Calculated properties

Ta2W2As (P4/nmm) by r²SCAN => volume 16.9 Å³ per atom
HfZrO4 (Pban) by r²SCAN => volume 11.2 Å³ per atom
RbSrLa(PO4)2 (P6_4) by r²SCAN => volume 15.3 Å³ per atom
Be3AlN3 (P6_3/mmc) by r²SCAN => volume 7.2 Å³ per atom
Ba4LaS5 (I4/m) by r²SCAN+rVV10 => volume 30.7 Å³ per atom
NbW2B (Cmcm) by r²SCAN => volume 13.7 Å³ per atom
Ni3GeBi (P-6m2) by r²SCAN+rVV10 => volume 14.5 Å³ per atom
Na3Ni2O6 (C2/m) by r²SCAN => volume 10.7 Å³ per atom